DFT results

compound  symmetry  method  result
La2Mg4PdCu  Amm2  r2SCAN  main component V<sub>zz</sub> of the EFG tensor at Pd 14.5 ×10²¹ V/m²; EFG asymmetry (Pd) 0.36; abs(C<sub>Q</sub>) for Pd 231 MHz; maximum palladium nuclear quadrupole resonance (NQR) frequency 67.6 MHz; main component V<sub>zz</sub> of the EFG tensor at Cu 5.86 ×10²¹ V/m²; EFG asymmetry (Cu) 0.23
Sc3NiAl3Sn2  P-62m  r2SCAN  σ<sub>abs</sub>/V for a small spherical nanoparticle in water at λ = 400–700 nm 12 μm²/μm³; σ<sub>abs</sub>/V for a small spherical nanoparticle in water at λ = 700–1350 nm 4.4 μm²/μm³
SSe<sub>2</sub>Sn<sub>3</sub>  #71  r2SCAN+rVV10  mean Bader basin volume V<sub>Bader</sub> of Sn 23.1 Å3; mean Bader basin volume V<sub>Bader</sub> of Se 29.7 Å3; mean Bader basin volume V<sub>Bader</sub> of S 27.0 Å3
CuGeTm  #194  r2SCAN  σ<sub>abs</sub>/V for a small spherical nanoparticle in water at λ = 400–700 nm 21 μm²/μm³; σ<sub>abs</sub>/V for a small spherical nanoparticle in water at λ = 700–1350 nm 3.8 μm²/μm³
NbScZr<sub>3</sub>  #2  r2SCAN  average net Bader charge per Sc atom 1.10 e; average net Bader charge per Zr atom -0.06 e; average net Bader charge per Nb atom -0.93 e
CdRb<sub>2</sub>Te<sub>4</sub>U  #10  r2SCAN+rVV10  bare plasma frequency ω<sub>pl</sub> 1.14 eV; Fermi-surface rms average of v<sub>F</sub> 2.53 ×10⁵ m/s; product of electrical resistivity ρ and carrier mean free path λ 127 ×10⁻¹⁶ Ω m²; plasma frequency along the direction where it is lowest 0.14 eV; maximum Drude plasma frequency 1.92 eV; best-axis ρλ 51.2 ×10⁻¹⁶ Ω m²
MgNi2O4  Cm  r2SCAN+U  electron DOS effective mass 1.1 m_0; effective DOS N<sub>c</sub> (T = 300 K) 2.7e+19 cm⁻³; ΔE to next CB (same spin) 0.18 eV; energy separation to the opposite-spin conduction band minimum 0.31 eV; hole effective mass 2.9 m_0; density-of-states mass m<sub>d</sub>* for holes 1.8 m_0
BaP<sub>3</sub>  #12  r2SCAN  ratio of bulk to shear moduli (K/G) 1.78; longitudinal wave speed c<sub>L</sub> 4.58 km/s; v<sub>t</sub> 2.60 km/s; average speed of sound 2.89 km/s; Debye temp. 295 K; theoretical minimum κ<sub>L</sub> 0.64 W/(m K)
CsAs3O8  C2/c  r2SCAN  main component V<sub>zz</sub> of the EFG tensor at Cs 3.78 ×10²¹ V/m²; EFG asymmetry (Cs) 0.55; abs(C<sub>Q</sub>) for Cs 0.313 MHz; maximum cesium nuclear quadrupole resonance (NQR) frequency 0.065 MHz
SrFePdP  P4/nmm  r2SCAN  first-neighbor distance r(Fe–P) 2.30 Å; shortest Pd–Pd distance 2.71 Å; first-neighbor distance r(Sr–Pd) 3.11 Å
Ba3NdIrO6  R-3c  r2SCAN  splitting of the top two valence bands 0.00 eV
Cl<sub>6</sub>Li<sub>2</sub>NaRh  #146  r2SCAN shifted to the HSE06 gap  static refractive index n(0) 1.89; high-frequency dielectric constant 3.56; 589 nm refractive index 1.95; optical anisotropy Δn in the long-wavelength limit 0.005; birefringence at 589 nm 0.008; ν<sub>d</sub> 19
Ca<sub>6</sub>In<sub>3</sub>Zn  #11  r2SCAN  main component V<sub>zz</sub> of the EFG tensor at Zn 3.20 ×10²¹ V/m²; EFG asymmetry (Zn) 0.37; abs(C<sub>Q</sub>) for Zn 9.44 MHz; maximum zinc nuclear quadrupole resonance (NQR) frequency 2.76 MHz
orthorhombic NbO<sub>5</sub>P  -  r2SCAN  electron DOS effective mass 3.5 m_0; effective DOS N<sub>c</sub> (T = 300 K) 1.6e+20 cm⁻³; CB1–CB2 separation 0.00 eV; hole effective mass 2.6 m_0; density-of-states mass m<sub>d</sub>* for holes 6.1 m_0; effective density of states in the valence band at 300 K 3.8e+20 cm⁻³
K4RhO5  I4  r2SCAN  hole effective mass along the c axis 42 m_0
SrCo3(P2O7)2  P21/c  r2SCAN+U  energy separation to the next valence band of the same spin 0.09 eV